formula  space group  functional  remark  energy of mixing from LaSe2 and YSe2 in the C2/m structure [meV/atom]
La1 Se4 Y1  C2/m  LDA  doubtful: it includes the strain energy of another functional's geometry  24.14
La3YSe8  Cm  WC  doubtful: it includes the strain energy of another functional's geometry  21.02